TlBa2Ga3Te2Se6 (space group P2/m), (001) surface by r2SCAN -> surface formation energy 0.35 J m⁻²
Pt2SnTe3 (space group C2/m) by r2SCAN -> density 9.68 g/cc, formation energy ΔEcp relative to the most competing phases 96 meV atom⁻¹, cohesive energy Ec 3.97 eV atom⁻¹, D(EF) 0.43 per eV per atom
TaNb3C4 (space group Cmmm) by r2SCAN -> average volume per atom 11.2 A^3/atom
Ba7CuFe8As16O44 (space group Amm2) by r2SCAN+U -> maximum atomic magnetic moment μ_max 3.72 Bohr magnetons, magnetization 0.00 T, energy gain of the FM state over the most stable alternative spin configuration -167 meV per magnetic atom
Ba4Mo3Se7 (space group Fm-3m) by r2SCAN -> average volume per atom 29.6 A^3/atom
KEuCo4P4 (space group Cmmm), (010) slab by RPBE -> DFT-RPBE adsorption energy Ead of molecularly adsorbed N2 -0.38 eV
Fe9Si12B3O40NH8 (space group P1) by r2SCAN+U+rVV10 -> formation energy ΔEcp relative to the most competing phases 45 meV atom⁻¹
AlCrO3 (space group R3c) by r2SCAN, without spin-orbit coupling, averaged at 300 K, over all directions -> mean hole effective mass mh* 5.02 m_e
TaW2Mo (space group Immm) by r2SCAN -> E_f -0.12 eV atom⁻¹
ZrNiSi (space group Pnma) by r2SCAN -> E_f -0.94 eV atom⁻¹
Sc2TeS2 (space group Immm) by r2SCAN -> average volume per atom 25.2 A^3/atom
Ti2CO (space group R-3m), (10-14) slab, slab: large by BEEF-vdW, on RPBE's structures -> BEEF-vdW hydrogen adsorption energy E_ads 0.12 eV
PbMn3(PO4)3 (space group Imma) by r2SCAN+U -> calculated band-gap energy 0.50 eV
BiIF2 (space group P-3m1) by HSE06 with spin-orbit coupling where it matters, at 300 K -> HSE06 hole DOS mass 1.42 m_e
Zr3Ag2Al (space group P4/mmm), (103) slab by r2SCAN -> surface formation energy 1.61 J m⁻²
ScAg3Hg2 (space group P2_1/m), (100) slab by r2SCAN -> vacuum work function 3.95 eV
Ba3SiO (space group Pnma), (001) surface by r2SCAN+rVV10 -> ionization potential 1.83 eV
Ca5Al6V4O24 (space group C2), (130) slab by r2SCAN (remark: perhaps lowered by a distortion) -> surface formation energy 0.94 J m⁻²
LuAl3C3 (space group R3m) by r2SCAN -> density 5.71 g/cc, formation energy ΔEcp relative to the most competing phases 12 meV atom⁻¹, cohesive energy Ec 5.88 eV atom⁻¹
La4Bi3Te (space group Cmmm) by r2SCAN+rVV10 -> density 7.62 g/cc, formation energy ΔEcp relative to the most competing phases 0 meV atom⁻¹, cohesive energy Ec 4.85 eV atom⁻¹, D(EF) 0.30 per eV per atom
MgNiSi (space group P4/nmm) by r2SCAN -> E_f -0.39 eV atom⁻¹
bixbyite indium oxide, Fe_{In} by r2SCAN, against HSE06's band edges -> donor CTL below the CB minimum 1.30 eV, energy separation between the deepest defect level and the nearest band edge 1.30 eV
gallium monoxide (space group Pbca) by r2SCAN -> average volume per atom 14.4 A^3/atom
TaVNi (space group Cmcm) by r2SCAN (remark: the magnetic order is undecided) -> maximum atomic magnetic moment μ_max 0.78 Bohr magnetons, magnetization 0.32 T, absolute spin polarisation at the Fermi level 7 %, energy gain of the FM state over the most stable alternative spin configuration 2 meV per magnetic atom